Simulation summary

crystal & space group & functional & remark & result \\
\hline
Cu$_4$Zn$_2$SiGeO$_4$Te$_4$ & Amm2, No. 38 & PBEsol & - & D(E) averaged from about 0.4 eV below to about 0.4 eV above E$_F$ 0.232 states/eV per atom \\
NbGe$_2$ (niobium digermanide) & Pnma, No. 62 & optB88-vdW & - & D(E) averaged from about 0.4 eV below to about 0.4 eV above E$_F$ 0.578 states/eV per atom \\
Mn$_2$Co$_3$In & P-3m1, No. 164 & PBEsol & doubtful & D(E) averaged from about 0.4 eV below to about 0.4 eV above E$_F$ 0.834 states/eV per atom; spin polarisation near the Fermi level 51.20 % \\
Ca3Cu3Ga6Sn2Si & C2 & r2SCAN & - & D(E) averaged from about 0.4 eV below to about 0.4 eV above E$_F$ 0.229 states/eV per atom \\